According to DFT-r2SCAN, ZrAl3-type MgPd3(001) surface (2 Pd termination above MgPd) has a vacuum work function of 4.93 eV.

According to DFT-r2SCAN, trigonal Cr6C2N(10-10) surface (space group P-31m) (a half-occupied layer of Cr2N termination above Cr2C) has a vacuum work function of 3.79 eV.

At the DFT-r2SCAN level, monoclinic Y2PdAu(001) surface (space group P21/m) (Y termination above Au) shows a vacuum work function of 2.63 eV.

At the DFT-r2SCAN level, the (110) surface of La4MgCo (space group F-43m) (ending in Mg over 5 La) shows a vacuum work function of 2.82 eV.

According to DFT-r2SCAN, cubic Mg3GeN(100) surface (space group Pm-3m) (MgGe termination above Mg2N) has a vacuum work function of 4.31 eV.

According to DFT-r2SCAN, hexagonal Zr3Cu4Ge2(0001) surface (space group P-62m) (Zr3Cu termination above Cu3Ge2) has a vacuum work function of 4.22 eV.

At the DFT-r2SCAN level, the (112) surface of Ba2Mg3In5 (space group P-4m2) (ending in 2 In over Ba2Mg3In) shows a vacuum work function of 3.56 eV.

At the DFT-r2SCAN level, rhombohedral Y3ScAl8(0001) surface (space group R3m) (Y termination above Al, Y, 3 Al and Sc) shows a vacuum work function of 3.24 eV.